First-principles data

Task: estimate the HSE06@PBE result for BaSrPbSnO$_6$ in I$\bar{4}$, No. 82.
Answer: calculated band gap 1.34 eV

Q: What does WC give for the scandium hafnium hydride ScHfH$_4$ in R$\bar{3}$m, No. 166?
A: The calculated band gap is 0.00 eV.

Task: estimate the HSE06 result for K$_2$Na$_2$OI$_2$ in I4/mmm, No. 139.
Answer: calculated band gap 2.68 eV

Task: estimate the PBEsol result for YLuSi2O7 in C2/m (-1.5% biaxial strain in the (100) plane, other dimensions held).
Answer: calculated band gap 4.83 eV

Task: estimate the PBE result for Fe$_3$Pt$_2$Ni$_3$ intermetallic in Pmmm, No. 47 ((010) in-plane biaxial strain of +1%).
Answer: calculated band gap 0.00 eV

Task: estimate the HSE06 result for NaNbO3 in R3m.
Answer: calculated band gap 3.89 eV
When NaNbO3 (orthorhombic perovskite, Pbcm) is measured, the band gap is 3.45 eV.

Q: What does LDA give for Ni$_4$GeSi$_3$ in Pm, No. 6 (+0.5% [100] uniaxial strain)?
A: The calculated band gap is 0.00 eV.

Task: estimate the HSE03 result for Na$_2$LiSbO$_4$ in P$\bar{6}$m2, No. 187 ((0001) in-plane biaxial strain of -1%).
Answer: calculated band gap 0.00 eV

Task: estimate the PBEsol+D3(BJ) result for Ga4Te2SeS in P3m1 (+1.2% biaxial strain in the (0001) plane).
Answer: calculated band gap 0.17 eV

Task: estimate the PBE result for orthorhombic Fe2Mo2NbSc in Imm2.
Answer: calculated band gap 0.00 eV

Q: What does HSE06@PBE give for the lead strontium hafnium oxide PbSrHf$_2$O$_6$ in P4/mmm, No. 123?
A: The calculated band gap is 4.53 eV.

Task: estimate the SCAN result for W$_2$AuAl$_5$ intermetallic in P4/mmm, No. 123 (at p = 10 GPa).
Answer: calculated band gap 0.00 eV